At the r²SCAN+rVV10 level, ZrCl (zirconium monochloride) in P-3m1 shows a formation energy of -1.51 eV per atom. When ZrCl (R-3m) is measured, the formation enthalpy is -63 kcal/mol (single crystal, 298.15 K).
At the r²SCAN+rVV10 level, Cs2MgGeCl6 in Fm-3m shows a formation energy of -1.95 eV per atom.
At the r²SCAN+rVV10 level, BiScBr6 in R-3 shows a formation energy of -1.33 eV per atom.
At the r2SCAN level, Ba3Au in Immm shows a formation energy of -0.43 eV per atom.
At the r²SCAN+rVV10 level, Ca2SnI6 in R-3 shows a formation energy of -1.41 eV per atom.
At the PBEsol level, MoTcRh2 in I-4m2 shows a formation energy of -0.10 eV per atom.
At the r²SCAN+rVV10 level, SiOF2 in Pnma shows a formation energy of -3.29 eV per atom.
At the r2SCAN level, BaSrB4C4 in I422 shows a formation energy of -0.32 eV per atom.